First-principles data

formula & symmetry & method & remark & polycrystalline P-wave velocity [km s⁻¹] & transverse wave speed c$_{T}$ in a polycrystalline solid [km s⁻¹] & Debye temperature Θ$_{D}$ from the average sound velocity [K] \\
\hline
cubic TaNiCo$_{4}$ & F$\bar{4}$3m & r2SCAN meta-GGA & doubtful & 5.392 & 2.705 & 395.6 \\